First-principles data

Crystal  Space group  System  Method  Remark  Result
ordered Mg0.4Zn0.6S0.6Te0.4  #160  +2% [1-100] uniaxial strain  HSE06  -  theoretical minimum direct energy gap 1.485 eV; E_strain 2.068 meV per atom; tension-positive uniaxial stress 1.351 GPa
AlNiZnHf  #186  -  SOGGA  -  theoretical band gap 0.00 eV
InMnAgS3  #1  -1% (001) biaxial strain  SevenNet-l3i5 (machine-learned potential)  -  maximum zone-centre vibrational frequency of the computational cell 309.9 cm-1; E_strain 1.135 meV per atom; average in-plane stress (tensile positive) -0.756 GPa
ordered Sc0.5In0.5N  #141  -  r2SCAN+rVV10  doubtful: it includes the strain energy of another functional's geometry  enthalpy of formation -1.12 eV atom⁻¹